DFT results

When diffusion of the W self-interstitial along the coincidence interface of tetragonal WSi2(110) with Ti-terminated TiN(111) (lattices matched 4:9 by surface cells, in-plane rotation 0.2°, TiN lattice strained to fit by 1.2% and 0.4%) is calculated with DFT (r2SCAN) (remark: this method missed its lab check; an idealized interface; may depend on the cell's width; the defect's lowest form includes an antisite, and might come apart), the segregation energy from the same defect in bulk WSi2 (negative if bound) is -3.85 eV. When diffusion of the pair of substitutional Ti and a vacancy on Si sites along the (211) twin boundary in C11b WSi2 is calculated with RPBE (remark: not checked against measurements), the segregation energy from the same defect in bulk WSi2 (negative if bound) is -1.70 eV.